Crystal; Symmetry; Theory; Remark; Net magnetic moment [μB/atom]
CuAu₃S₂ (copper gold sulfide); C2/m, No. 12; r2SCAN; -; 0.0
BaZnAl; P-6m2; LDA; -; 0.0
MgZnTe₂ (magnesium zinc telluride); R3m, No. 160; HSEsol; -; 0.0
LaNiHgH2; P63/mmc; r2SCAN; -; 0.0
Rb₂KAlF₆ (rubidium potassium aluminum fluoride); Fm3̄m, No. 225; r2SCAN; -; 0.0
MoPt₅Si (molybdenum platinum silicide); P4/mmm, No. 123; r2SCAN; -; 0.2
Ti-Ni-Pt compound Ti₂NiPt; Fm3̄m, No. 225; r2SCAN; -; 0.0
Sr2SnS4; Ama2; r2SCAN+rVV10; -; 0.0
PbSnSe₂ (lead tin selenide); Pmn2₁, No. 31; r2SCAN+rVV10; -; 0.0
KMg₂NiH₈ (potassium magnesium nickel hydride); P3̄m1, No. 164; PBE; -; 0.0
GaI₃ (gallium iodide); I222, No. 23; r2SCAN+D4; -; 0.0
CuPN₂; R3̄m, No. 166; r2SCAN; -; 0.0
Pt2Mo-type VNi2; Immm; PBE; -; 0.0
Pr₄Lu₂O₉ (praseodymium lutetium oxide); C2/m, No. 12; r2SCAN; 4f moments left out; 0.0
SbNH3Cl5; P1; r2SCAN+D4; -; 0.0
EuSi₂ (europium silicide); I4₁/amd, No. 141; r2SCAN; -; 0.0
SrMgScF₇ (strontium magnesium scandium fluoride); Cmc2₁, No. 36; r2SCAN+rVV10; -; 0.0
BiIrS₃ (bismuth iridium sulfide); Pnma, No. 62; r2SCAN+rVV10; -; 0.0
ScRbCs₂As₂O₆; P3̄m1, No. 164; r2SCAN; -; 0.0
Mg₂NiCo₂O₅ (magnesium nickel cobalt oxide); P1̄, No. 2; r2SCAN+U; -; 0.6
Na3Hg2; P42/mnm; PBE; -; 0.0
LuBiF₆ (lutetium bismuth fluoride); Pmc2₁, No. 26; r2SCAN; -; 0.0
Ir-Fe-Al compound Ir₂FeAl; P4/mmm, No. 123; r2SCAN; -; 1.1
Cs₂AgCuBr₆ (cesium silver copper bromide); Fm3̄m, No. 225; r2SCAN+rVV10; -; 0.0